We ran rev-vdW-DF2 on the band of the bend of NH bonded to Hf and Si (mixed with the wag of NH2 bonded to Si; the lower in wavenumber of 2 such; one mode per cell) at the reacting site after the step N-H* + HfCl4 → N-HfCl3* + HCl on Si(100)-(2×1), with one NH2 and one H on each dimer, and every NH2 on the same side of the row (1.2 nm² cell) (remark: the product may have lower forms) and found that its harmonic normal-mode frequency is 454 cm-1.